First-principles data

[DFT-HSE06] Cd4PbSTe4 (R3m) (remark: doubtful: it includes the strain energy of another functional's geometry): heat of formation = -0.52 eV atom⁻¹
[DFT-PBEsol] HfMo₂VC₄ (I4/mmm): heat of formation = -0.31 eV atom⁻¹
[DFT-HSE06] MgZn₄SeS₂Te₂ (Cm): heat of formation = -0.89 eV atom⁻¹
[DFT (LDA)] Ge3SeTe2 (C2/c) (remark: doubtful: it includes the strain energy of another functional's geometry): heat of formation = -0.08 eV atom⁻¹